Simulation summary

formula  symmetry  system  method  remark  electron effective mass [mₑ]
Pb4CdS3Se2  R3m  -  GGA-PBEsol  doubtful  0.14
AlIn₅P₆  Pm  +2.25% biaxial strain in the (010) plane, other dimensions held  r²SCAN  -  0.09
NiPt₂Si₃Ti₃  Cm  -  r²SCAN  doubtful  2.62
C₅₀H₅₆F₄N₄S₂  P1̄  -  DFT-LDA  doubtful  1.79